{"compound": "Ni4Ga3Ge", "space_group": "R3", "method": "r2SCAN", "energy of formation [eV/atom]": -0.4}
{"compound": "CaCrCoP2", "space_group": "I-4m2, no. 119", "method": "r2SCAN", "net moment [μB/atom]": 0.0}
{"compound": "SrPb2CrF8", "space_group": "P-1, no. 2", "method": "r2SCAN+U", "mean electron mass [m_e]": 0.84}
{"compound": "ordered Cd0.75Zn0.25S", "space_group": "P-43m, no. 215", "method": "r2SCAN shifted to the HSE06 gap", "refractive index at long wavelengths": 2.29, "electronic permittivity": 5.27, "refractive index at 589 nm": 2.46, "onset of direct absorption at 1 per μm [eV]": 2.35, "calculated onset above band gap [eV]": 0.02, "onset of direct absorption at 10 per μm [eV]": 3.52}
{"compound": "Sr2CuGa7", "space_group": "P-4m2, no. 115", "method": "r2SCAN", "absorption of a small sphere in water (400 to 700 nm) [μm²/μm³]": 12, "absorption of a small sphere in water (700 to 1350 nm) [μm²/μm³]": 6.2}
{"compound": "Ba4AgAl", "space_group": "P4/mmm, no. 123", "method": "r2SCAN+rVV10", "resistivity times mean free path along worst axis [×10⁻¹⁶ Ω m²]": 432}
{"compound": "Ba3PbHf2O9", "space_group": "P-3m1, no. 164", "method": "r2SCAN", "electron density of states mass [m_e]": 2.1, "effective density of conduction states at 300 K [per cm³]": 7.6e+19, "distance to the next conduction band [eV]": 1.58, "hole mass [m_e]": 2.1, "hole density of states mass [m_e]": 6.9, "effective density of valence states at 300 K [per cm³]": 4.6e+20}
{"compound": "ThAu2Si2", "space_group": "I4/mmm, no. 139", "method": "r2SCAN", "states at the Fermi level per eV per atom of its element (Th 6d)": 0.36, "states at the Fermi level per eV per atom of its element (Th 5f)": 0.38, "states at the Fermi level per eV per atom of its element (Au 5d)": 0.065, "states at the Fermi level per eV per atom of its element (Si 3p)": 0.17}